TaSiAs in No. 129; GGA-PBEsol; bulk elastic modulus 174 GPa
Sb3GaS4Te2 in No. 8; r²SCAN+D3(BJ); bulk elastic modulus 28 GPa
AlAuScLi in No. 216; rev-vdW-DF2; bulk elastic modulus 95 GPa
Ga2AlBAs4 in P-42m; LDA; bulk elastic modulus 88 GPa
IrCe6O12 in No. 148; SevenNet-0 (machine-learned potential); bulk elastic modulus 138 GPa
pyrite-type PdN2 in Pa-3; GGA-PBEsol; bulk elastic modulus 70 GPa
Rb2InBiBr4Cl2 in P1; PET-MAD-S 1.6 (machine-learned potential); bulk elastic modulus 12 GPa
AlK3P2 in No. 72; GGA-PBEsol; bulk elastic modulus 23 GPa
SnIn5Mg2Ni4 in No. 111; PET-OMat-S (machine-learned potential); bulk elastic modulus 72 GPa
YFClI in No. 160; rVV10; bulk elastic modulus 34 GPa
AgCu2PSe4 in I-42m; GGA-PBEsol; bulk elastic modulus 70 GPa
InPtSi in No. 216; GGA-PBEsol; bulk elastic modulus 129 GPa